## Sr6SSe3Te2 (C2/m)
PBEsol results
compression modulus: 42 GPa

## Cs₂RbNbSe₃Te (Cm, no. 8)
PBEsol results
compression modulus: 13 GPa

## Al₂BiSe (R3̄m, no. 166)
rev-vdW-DF2 results
compression modulus: 54 GPa

## ordered ZnSe₀.₄Te₀.₆ (I4̄m2, no. 119)
PBEsol results
compression modulus: 55 GPa

## BaIrNiCu (R3m, no. 160)
PET-OMat-S (machine-learned potential) results
compression modulus: 75 GPa

## IrPtNi₂Si₂ (P4mm, no. 99)
HSE06 results
compression modulus: 253 GPa

## Mg₄RhPd (P4/mmm, no. 123)
HSE06 results
compression modulus: 65 GPa

## KSrMg₄ (F4̄3m, no. 216)
PBEsol results
compression modulus: 22 GPa

## Ca2Sn2AsP (P4mm)
PBEsol results
compression modulus: 48 GPa

## Zn2Pb2SeS3 (Pm)
SevenNet-0 (machine-learned potential) results
compression modulus: 42 GPa

## BaCuSn₂Ge (I4mm, no. 107)
PBEsol results
compression modulus: 61 GPa

## Ti₄O₂PSe (P6̄m2, no. 187)
MACE-MPA-0 (machine-learned potential) results
compression modulus: 200 GPa

## MgCd3S3Te (Pmn21)
PBEsol results
compression modulus: 54 GPa

## CsSbCl₆ (R3̄, no. 148)
PBEsol results
compression modulus: 8 GPa

## BaScAuTe₃ (Cmcm, no. 63)
MACE-MPA-0 (machine-learned potential) results
compression modulus: 36 GPa

## Hf₃InN₄ (Pm3̄m, no. 221)
PBEsol results
compression modulus: 238 GPa